Q: What does r2SCAN+rVV10 with HSE06 band edges give for P6<sub>3</sub>/mmc Be(10-10) on C2/c Rb<sub>2</sub>PaF<sub>7</sub>(001) (remark: this method failed a lab check: a barrier's change between two metals on one substrate)?
A: The electron barrier is 0.29 eV and the hole barrier is 5.63 eV.

Q: What does r2SCAN+rVV10 with HSE06 band edges give for R3m ZrCl<sub>2</sub>(0001) on top of P2<sub>1</sub>/c Pb<sub>2</sub>O<sub>3</sub>(10-2)?
A: The valence offset (film less substrate) is 1.57 eV and the conduction offset (film less substrate) is 0.95 eV.